DFT results

Crystal & System & Method & Remark & Result \\
\hline
unmodified ZrO2(001) in the monoclinic phase & ordered monolayer of the amine C4H11N (R-NH2 → RNH2*, R = butyl) & optB88-vdW on rev-vdW-DF2 geometries & not checked against measurements; the surface may rebuild to a lower form; a small difference, which magnifies errors; at one density or more, includes a rearrangement of the surface & differential reaction energy per molecule from 2.48 to 3.73 molecules/nm² (negative = favorable) -1.6 eV \\
clean rutile SnO2(110) & ordered monolayer of the carboxylic acid C12H22O2 (R-COOH → RCOO* + H*, R = undec-10-enyl, H* on a surface anion) & BEEF-vdW on rev-vdW-DF2 geometries & not checked against measurements; sensitive to the slab's thickness; a small difference, which magnifies errors; at one density or more, not every molecule is bonded to the surface; at one density or more, protons moved, so the layer isn't quite the equation's product & differential reaction energy per molecule from 3.11 to 4.66 molecules/nm² (negative = favorable) -0.9 eV \\
bare (110)-oriented niobium surface & ordered monolayer of the carboxylic acid C13H26O2 (R-COOH → RCOO* + ½ H2, R = dodecyl) & r2SCAN+rVV10 on rev-vdW-DF2 geometries & not checked against measurements; a small difference, which magnifies errors; at one density or more, a carboxylate has bent over, and binds through its carbon too & differential reaction energy per molecule from 3.72 to 4.34 molecules/nm² (negative = favorable) -3.5 eV; differential reaction energy per molecule from 4.34 to 5.21 molecules/nm² (negative = favorable) -3.2 eV \\
bare rutile TiO2(110) & ordered monolayer of the alcohol C8H18O (R-OH → RO* + H*, R = octyl, H* on a surface anion) & BEEF-vdW on rev-vdW-DF2 geometries & not checked against measurements; sensitive to the slab's thickness; a small difference, which magnifies errors; at one density or more, protons moved, so the layer isn't quite the equation's product & differential reaction energy per molecule from 2.61 to 3.49 molecules/nm² (negative = favorable) -1.5 eV; differential reaction energy per molecule from 3.49 to 5.23 molecules/nm² (negative = favorable) -0.4 eV \\
bare (111)-oriented aluminum surface & ordered monolayer of the phosphonic acid C6H7O3P (R-PO(OH)2 → RPO3* + H2, R = phenyl) & r2SCAN+rVV10 on rev-vdW-DF2 geometries & not checked against measurements; a thicker slab binds a little more weakly; a small difference, which magnifies errors & differential reaction energy per molecule from 3.63 to 4.15 molecules/nm² (negative = favorable) -4.0 eV \\
bare (111)-oriented nickel surface & ordered monolayer of the thiol C8H18S (R-SH → RS* + ½ H2, R = octyl) & optB88-vdW on rev-vdW-DF2 geometries & not checked against measurements; a small difference, which magnifies errors & differential reaction energy per molecule from 3.85 to 4.81 molecules/nm² (negative = favorable) -2.3 eV; differential reaction energy per molecule from 4.81 to 5.50 molecules/nm² (negative = favorable) -2.8 eV \\
bare (110)-oriented tantalum surface & ordered monolayer of the carboxylic acid C12H24O3 (R-COOH → RCOO* + ½ H2, R = 11-hydroxyundecyl) & r2SCAN+rVV10 on rev-vdW-DF2 geometries & not checked against measurements; a small difference, which magnifies errors; at one density or more, a carboxylate has bent over, and binds through its carbon too & differential reaction energy per molecule from 3.72 to 4.35 molecules/nm² (negative = favorable) -3.4 eV; differential reaction energy per molecule from 4.35 to 5.21 molecules/nm² (negative = favorable) -3.5 eV \\
bare (100)-oriented copper surface & ordered monolayer of the alkyne C8H6 (R-C≡CH → RCC* + ½ H2, R = phenyl) & BEEF-vdW on rev-vdW-DF2 geometries & not checked against measurements; a small difference, which magnifies errors & differential reaction energy per molecule from 3.94 to 4.51 molecules/nm² (negative = favorable) -0.3 eV; differential reaction energy per molecule from 4.51 to 5.26 molecules/nm² (negative = favorable) 0.8 eV \\
bare (10-10)-oriented ruthenium surface & ordered monolayer of the phosphonic acid C8H19O3P (R-PO(OH)2 → RPO3H* + ½ H2, R = octyl) & r2SCAN+rVV10 on rev-vdW-DF2 geometries & not checked against measurements; a small difference, which magnifies errors & differential reaction energy per molecule from 3.49 to 4.36 molecules/nm² (negative = favorable) -3.4 eV \\
bare (111)-oriented platinum surface & ordered monolayer of the carboxylic acid C12H24O2 (R-COOH → RCOO* + ½ H2, R = undecyl) & r2SCAN+rVV10 on rev-vdW-DF2 geometries & not checked against measurements; a small difference, which magnifies errors & differential reaction energy per molecule from 3.75 to 4.28 molecules/nm² (negative = favorable) -1.4 eV; differential reaction energy per molecule from 4.28 to 5.00 molecules/nm² (negative = favorable) -1.3 eV \\
surface-hydroxylated alpha-Al2O3(0001) with bridged OH groups at an areal density of 15.3 nm⁻² & ordered monolayer of the aminosilane C10H16F9NSi (O-H* + R-SiMe2(NMe2) → O-SiMe2R* + HNMe2, R = 1H,1H,2H,2H-perfluorohexyl) & rev-vdW-DF2 & not checked against measurements; a small difference, which magnifies errors & differential reaction energy per molecule from 2.04 to 2.56 molecules/nm² (negative = favorable) -0.5 eV; differential reaction energy per molecule from 2.56 to 3.41 molecules/nm² (negative = favorable) 4.4 eV \\
unpassivated (0001) face of hexagonal La2O3 & ordered monolayer of the phosphonic acid C18H39O3P (R-PO(OH)2 → RPO3H* + H*, R = octadecyl, H* on a surface anion) & r2SCAN+rVV10 on rev-vdW-DF2 geometries & not checked against measurements; a small difference, which magnifies errors; at one density or more, protons moved, so the layer isn't quite the equation's product; at one density or more, includes a rearrangement of the surface & differential reaction energy per molecule from 2.99 to 3.74 molecules/nm² (negative = favorable) -4.8 eV; differential reaction energy per molecule from 3.74 to 4.99 molecules/nm² (negative = favorable) -0.3 eV \\